According to DFT-r2SCAN, BaO₂₄Sn₃Sr₄Ti₈ (Pmm2, No. 25) has a net magnetic moment μ of 0.00 μ_B/atom.
According to r2SCAN with the gap of HSE06, with independent particles, ordered Sn₀.₁₂₅Ge₀.₇₅Si₀.₁₂₅ (I4̄2m, No. 121) has an imaginary refractive index k of the film at 365 nm of 2.16 and a Re(ñ) of the film at 365 nm of 4.21.
According to r2SCAN+rVV10, AuGaO2 (P63/mmc) has a theoretical density of 10.42 g/cc, an E_hull (compound itself excluded from the hull) of 3 meV/atom and a crystal binding energy relative to isolated atoms of 4.51 eV/atom.
At the anisotropic Eliashberg theory in r2SCAN level, B₁₂CrRu₅ (P6̄m2, No. 187) (spin-orbit: if heavy) shows a superconducting transition temperature from anisotropic Eliashberg theory in r2SCAN, including any correction for spin-orbit coupling of 0.0 K.
At the DFT-r2SCAN level, BiLaS (P4/nmm, No. 129) shows a theoretical density of 7.47 g/cc, an E_hull (compound itself excluded from the hull) of -15 meV/atom, a crystal binding energy relative to isolated atoms of 4.76 eV/atom and a D(E_F) of 0.07 per eV per atom.
According to DFT-r2SCAN, the (0001) surface of C14 WBe2 (P63/mmc) has a γ_surf of 3.17 J m-2.
According to DFT-r2SCAN, InLa₃SiTe₇ (P6₃, No. 173) has a formation energy from the elements of -1.20 eV/atom.
At the DFT-PBEsol level, the Nb₃W (111) surface (Fm3̄m, No. 225) shows an electron work function of 3.91 eV.
According to DFT-r2SCAN, Ca2Mg2Zn15 (R-3m) has an incompressibility of 72 GPa.
At the r2SCAN+rVV10 level, Ba4GeSb4 (P-43n) (temperature: 300) shows a c-axis phonon thermal conductivity κ_ph at T = 300 K (Boltzmann transport equation, r²SCAN meta-GGA) of 1.29 W/(m·K).
At the r2SCAN+U level, AuCoO₂ (Pna2₁, No. 33) shows a formation energy from the elements of -0.57 eV/atom.
According to r2SCAN+rVV10, AsGeInSn (R3m, No. 160) has a shear elastic modulus of 32 GPa and a Young's modulus E of 82 GPa.